Calculated properties

1. isolated Ne⁰–Ru⁰ atom pair, lowest electronic state found: scalar-relativistic r2SCAN highest occupied orbital eigenvalue εH at 1.8 Å -3.85 eV, highest occupied orbital eigenvalue εH at 2 Å -4.14 eV, highest occupied orbital eigenvalue εH at 2.2 Å -4.17 eV, highest occupied orbital eigenvalue εH at 2.4 Å -4.19 eV, highest occupied orbital eigenvalue εH at 2.6 Å -4.21 eV, highest occupied orbital eigenvalue εH at 2.8 Å -4.23 eV
2. SiHCl3 on MnP-type RhSi(011), Si-terminated, in the b < a < c axis setting: r2SCAN+rVV10//rev-vdW-DF2 (remark: the same calculation in rev-vdW-DF2 missed its lab check) surface binding energy of the adsorbate, Eb (negative if bound) -0.55 eV, formation energy relative to HCl(g), SiH4(g) and H2(g) -3.09 eV
3. monoclinic HfO2(001) between Ti3AlC(001) electrodes, C atom (bonded to 6 Ti at 2.02 to 2.16 Å; 4.0 Å from the defect's centre; 2.0 Å into the electrode from the electrode's outer plane) at O on C's site (2.1 Å into the electrode from the electrode's outer plane) in a stack: PBEsol ΔSCF on r2SCAN geometries (remark: atoms' shifts narrowly missed their lab check; one small model of the interface; the stack's own moments are left out) C 1s core-level shift relative to the same atom in the defect-free structure 0.03 eV, C 1s initial-state shift referenced to the same atom without the defect 0.03 eV, final-state relaxation contribution to the C 1s BE shift vs. the same atom with no defect 0.00 eV
4. α-quartz SiO2 (space group P3221, trigonal), complex formed by substitutional magnesium on the silicon site and a missing oxygen atom, charge +1, spin 1/2, about C1 symmetry: DD-PBE0 on HSE06 geometries (remark: HSE06, which gave the structure, may spread the hole too far) net spin magnetization summed over all Mg sites 0.00 electrons, net spin magnetization summed over all O sites 1.01 electrons, net spin magnetization summed over all Si sites -0.01 electrons
5. the aqueous conversion of [Ge(C2H4NO2)(OH)3(H2O)] (distorted octahedral, singlet, ligand bound by 1 amine N and 1 carboxyl O) to [Ge(C2H4NO2)(OH)3] (trigonal bipyramidal, singlet, ligand bound by 1 amine N and 1 carboxyl O), balanced by liquid water; ligand, in any protonation state: glycinate: r2SCAN-D4/SMD//B3LYP-D4 with no outer waters (remark: not checked against measurements) standard free energy change ΔG° at 25 °C -11.0 kJ mol⁻¹
6. PF(ads) on Co(0001): rev-vdW-DF2 (remark: this method missed its lab check) formation energy relative to HF(g), PH3(g) and H2(g) -1.92 eV
7. β-Ga2O3 (space group C2/m, monoclinic), complex formed by substitutional fluorine on the oxygen site and substitutional nitrogen on the oxygen site, charge +1, spin 1/2, on the O site with 3 Ga at a mean 1.91 Å and the O site with 3 Ga at a mean 1.87 Å, about C1 symmetry, nucleus: Ga with 4 O at 1.83 to 1.89 Å, 3.41 Å from the atom with the most spin: hybrid DFT (HSE06) (remark: the isotropic part lacks core polarization) ⁶⁹Ga A-tensor eigenvalue of least magnitude -5.66 MHz, ⁶⁹Ga principal hyperfine coupling constant (second largest in magnitude) -6.81 MHz, ⁶⁹Ga principal hyperfine coupling constant (largest in magnitude) -6.90 MHz
8. zinc-blende AlAs (space group F-43m), interstitial Ni: G0W0 from r2SCAN + r2SCAN relaxation energies (remark: a lower state may be missing; less sure for a partly filled d or f shell; not converged with the cell's size; not checked against measurements) charge-state transition level (0/+1) referenced to the VBM 0.85 eV